First-principles data

Crystal; Space group; Method; Result
Ti-Ta compound Ti₂Ta; P6/mmm; r2SCAN meta-GGA; abs(m_spin) on Ti (SOC) 0.72 μB
Ru-Cu-Zn compound RuCuZn₆; Cmmm; r2SCAN meta-GGA; "C11 144 GPa; C12 117 GPa; C13 131 GPa; C22 211 GPa; C23 52.4 GPa; C33 211 GPa"
strontium nickel copper germanide Sr₂NiCu₃Ge₄; P-4m2; r2SCAN meta-GGA; "L* (CIELAB colour) 79; colour parameter a* 1; color parameter b* 20; CIELAB chroma C* 20"
CoAgSn4; C2/c; r2SCAN meta-GGA; "Js 0.065 T; spin polarization at EF -15 %"